Calculated properties

TlCdCrCl6 [P312], neutral Cl vacancy, 27-atom cell; DFT (r2SCAN); mean outward shift of the defect site's first shell of neighbours: 0.331 Å; largest shift of a host atom: 0.691 Å
orthorhombic strontium technetium oxide (SrTcO₃) [No. 74], V_O (q = 0) (4-fold site), 30-atom supercell; DFT (r2SCAN); mean outward shift of the defect site's first shell of neighbours: -0.329 Å; largest shift of a host atom: 0.331 Å
PbSnSSe [P21/m], neutral Sn vacancy, 32-atom cell; DFT (r2SCAN); mean outward shift of the defect site's first shell of neighbours: 0.084 Å; largest shift of a host atom: 0.241 Å
cubic sodium gold titanium telluride (NaAu₃TiTe₄) [No. 215], V_Ti (q = 0), 36-atom supercell; DFT (r2SCAN); mean outward shift of the defect site's first shell of neighbours: -0.059 Å; largest shift of a host atom: 0.081 Å
tetragonal Co₅Pd₃ intermetallic [No. 139], Co_Pd (q = 0) (next to 10 Co and 2 Pd), 32-atom supercell; DFT-PBEsol; mean outward shift of the defect site's first shell of neighbours: -0.054 Å; largest shift of a host atom: 0.066 Å
monoclinic Zn₄CdSeTe₄ [No. 8], V_Te (q = 0) (site 4 of 4), 30-atom supercell; hybrid DFT (HSE06); mean outward shift of the defect site's first shell of neighbours: -0.035 Å; largest shift of a host atom: 1.271 Å
trigonal Zr₆AuSn₂ intermetallic [No. 157], Au_Zr (q = 0) (13-fold site), 27-atom supercell; DFT (r2SCAN); mean outward shift of the defect site's first shell of neighbours: -0.039 Å; largest shift of a host atom: 0.181 Å
Sr2AgCu3P4 [P-4m2], neutral Cu vacancy (5-fold site), 30-atom cell; DFT (r2SCAN); mean outward shift of the defect site's first shell of neighbours: 0.185 Å; largest shift of a host atom: 0.241 Å